Simulation summary

Compound, Space group, Functional, B_0 [GPa]
MoNi2Ga, No. 123, PBEsol, 218
HfZr2Ru3Fe3Si3, Imm2, PBEsol, 231
In3BAsSb3, No. 6, PBEsol, 51
ordered Si0.5Ge0.5Se2O6, No. 2, SevenNet-l3i5 (machine-learned potential), 40
ZrAlC2, No. 123, PBEsol, 199
ordered AgTe0.5S0.5, No. 36, PBEsol, 57
Ir6Cd3Al2Ga, No. 65, PBEsol, 209
TiCuPtAl, No. 216, PBEsol, 180
BaGa3Al, I4mm, PET-OMAD-S (machine-learned potential), 50
Ir2AgZn3, No. 65, PET-OMAD-S (machine-learned potential), 181
Sc3Cu2Zn, No. 123, PBEsol, 93
GaB4As4Sb, No. 44, PET-MAD-S 1.6 (machine-learned potential), 109
BaTl2S2Se2, No. 66, MACE-MPA-0 (machine-learned potential), 26
LuGaB2O6, No. 148, PET-OMAD-S (machine-learned potential), 148
K3Na3Sb2AsH3, No. 146, PET-OMAD-S (machine-learned potential), 15
CaNi2InZn2, No. 164, LDA, 81
NbCu2Al3, No. 123, PET-OMAD-S (machine-learned potential), 125
Cu2HgSiSe4, No. 121, PET-OMAD-S (machine-learned potential), 67
InGaBAlSb4, No. 6, PBEsol, 55
YCu4Ag, No. 216, PBEsol, 125
CaHfNb2B8, No. 71, PET-OMat-S (machine-learned potential), 226
SnGeSb2Se5, No. 160, r2SCAN+rVV10, 34
monoclinic nickel diphosphide, -, PBEsol, 121
ordered ZnS0.8Te0.2, No. 160, PBEsol, 70